Simulation summary

## tetragonal AsCoPd in P4/nmm
r²SCAN results
E_f: -0.31 eV atom⁻¹

## tetragonal AlCo2Ta2 in P4/mbm
MACE-MPA-0 (machine-learned potential) results
volume per atom: 14.3 Å³/atom

## orthorhombic Hg2MgSe6Zn3 in Pmm2
evGW0@r2SCAN results
computed energy band gap: 1.53 eV

## orthorhombic AsCMo3 in Cmcm, (001) plane strained biaxially by +1.5%, remaining dimensions unchanged
LDA results
average DOS within approximately ±0.2 eV of the Fermi level: 0.784 states/eV per atom

## wurtzite GaAs in P63mc, +3% biaxial strain in the (11-20) plane
bond-order (force field) results
E_strain: 18.06 meV atom⁻¹
average in-plane stress (σxx + σyy)/2 (tensile > 0): 4.132 GPa

## hexagonal GdRbS2 in P6_3/mmc
r2SCANh results
maximum site-projected spin moment: 6.798 μB

## Fe2PdNi5 in Pbam, -0.5% biaxial strain in the (001) plane
MACE-MPA-0 (machine-learned potential) results
volume per atom: 11.8 Å³/atom

## orthorhombic Fe8MnNi3 in Pmmm, with the lattice vectors of MnFe8Pd3
GGA-PBEsol results
mean nearest-neighbor separation: 2.519 angstrom
⟨d⟩ from the Ni site to its 14 NNs: 2.704 angstrom